ordered Li2Sn0.5Ge0.5O3 (C2)
functional: DFT-r2SCAN
germanium 4p occupation number per atom: 1.0
band center ε_4p − E_VBM of occupied Ge states: -3.85 eV
oxygen 2p occupation number per atom: 5.1
band center ε_2p − E_VBM of occupied O states: -1.85 eV

rubidium magnesium tin telluride RbMgSnTe3 (P2_1/m)
functional: r2SCAN+rVV10
rubidium 4p occupation number per atom: 6.0
occupied Rb 4p band centre relative to EF: -11.67 eV
tin 5s occupation number per atom: 1.7
occupied Sn 5s band centre relative to EF: -6.54 eV
tin 5p occupation number per atom: 2.1
tellurium 5s occupation number per atom: 1.8

Ca5PbTe6 (C2/m)
functional: r2SCAN+rVV10
lead 6s occupation number per atom: 2.0
band center ε_6s − E_VBM of occupied Pb states: -6.96 eV
lead 6p occupation number per atom: 1.8
tellurium 5s occupation number per atom: 1.8
band center ε_5s − E_VBM of occupied Te states: -10.00 eV
tellurium 5p occupation number per atom: 5.2

C26H18Cl6FeN10S2 (P-1)
functional: r2SCAN+rVV10
hydrogen 1s occupation number per atom: 0.6
band center ε_1s − E_VBM of occupied H states: -7.09 eV
sulfur 3p occupation number per atom: 4.3
band center ε_3p − E_VBM of occupied S states: -2.65 eV
chlorine 3p occupation number per atom: 4.9
band center ε_3p − E_VBM of occupied Cl states: -4.35 eV